Calculated properties

Formula, Symmetry, System, measured, Functional, Remark, Result
W₃SiO₈, Immm, -, -, PBEsol, -, density of states within about 0.4 eV of the Fermi level 0.298 states/eV per atom
LiMnIrO₆, P312, "(11-20) face, 5.0 Å film", -, HISS, doubtful: this k-mesh is coarse for a metal, electron affinity 6.14 eV
W₃Mo, Fm-3m, "neutral Mo on the W site (Mo_W) (next to 4 Mo and 4 W), 32-atom cell, Mo-rich", -, HSE06, doubtful: it includes the strain energy of another functional's geometry, formation energy 0.04 eV
KNaMoO₂F₄, P4/nmm, "(100) face, 9.0 Å film", -, BEEF-vdW, -, electron affinity 5.51 eV
SrRhBi, P2₁/m, "(010) face, 11.3 Å film", -, PBEsol, -, density of states within about 0.2 eV of the Fermi level 0.652 states/eV per atom
ZnCd5S5Se, P2, -, -, r²SCAN+D3(BJ)-ATM, -, volume 24.5 Å³ per atom
ZrGeO₄, C2/c, "Zr-site Na (Na_Zr), 1 in 4", -, PBEsol, doubtful: it relaxed to a cell whose proportions differ from the given one's by over 8%, computed widest gap near the Fermi level 3.338 eV; computed gap between filled and empty levels 0.000 eV
La2Sb, P4/nmm, "(101) surface, 16.4 Å film", -, r²SCAN, -, mean distance to the nearest neighbour 3.299 Å; distance between the film's outermost nuclei 14.79 Å; shortest distance between two atoms 3.172 Å
NiAu5, -, "(100) film, about 13 Å thick ({100} on the underlying tetragonal axes)", -, HSEsol+SOC, -, computed band gap 0.00 eV
rock-salt InAs, Fm-3m, "(110) surface, 8.0 Å film", -, vdW-DF-cx, -, density of states within about 0.2 eV of the Fermi level 0.421 states/eV per atom
Ta₂V₂C₃, C2/m, "(001) face, 5.0 Å film", -, r²SCAN+SOC, -, work function 3.99 eV
Pd₂Au₄In₃, C2/c, "(001) face, 7.6 Å film", -, HSE06, -, density of states within about 0.2 eV of the Fermi level 0.292 states/eV per atom
Cu₂CrSe₄, -, 2D sheet, -, HISS, -, ionization energy 5.68 eV
RbKAu₂S₂, Amm2, -, -, PBEsol, -, mean electronic relative permittivity 4.708; long-wavelength refractive index (mean over directions) 2.170
beta′-MoO₃, -, "Mo-site Ir (Ir_Mo) (site 1 of 2), 1 in 8", -, LDA, "doubtful: the moment doesn't fit the electron count, so bands are partly filled on this k-mesh", computed gap between filled and empty levels 0.000 eV
PtTe₂, Pnma, -, PtTe2 (P-3m1): formation enthalpy -14 kcal/mol (298 K), PET-OMAD-S (machine-learned potential), -, formation energy -0.33 eV per atom
CaV₂O₅, Pmmn, -, -, r²SCAN, not the ground state, largest spin moment on one atom 1.005 μB
SrRuTeO6, P312, -, -, r²SCAN, -, volume 14.2 Å³ per atom
GdTlSe₂, R-3m, "Tl-site Hg (Hg_Tl), 1 in 7", -, PBEsol+SOC, doubtful, "net spin moment of the cell 48.68 μB; largest spin moment on one atom 6.729 μB; largest orbital moment on one atom, in size 0.053 μB"
NaCuTiF₆, P312, -, -, r²SCAN, -, hole mass (harmonic mean over directions) 4.734 m_e; median energy of the optical transitions 1.496 eV
K2NiF4-type Ca2SiO4, I4/mmm, "Pd substituting for Si, 1 in 5", -, HSE06, -, lattice constant a 3.624 Å; lattice constant c 11.66 Å; mean distance from the doped site to its 6 nearest neighbours 1.933 Å; change in volume per atom 3.521 %
Y₃C₂, -, "(11-20)-oriented slab, about 7 Å thick, with Sc for the outermost Y", -, SG4, -, work function 2.62 eV
Co4GaSe8, F-43m, -, -, r²SCAN+rVV10, -, computed band gap 0.00 eV
TaNb₃Al₁₂, P2/m, "neutral Nb on the Al site (Nb_Al) (site 6 of 6), 32-atom cell", -, PBEsol, -, density of states within about 0.4 eV of the Fermi level 0.266 states/eV per atom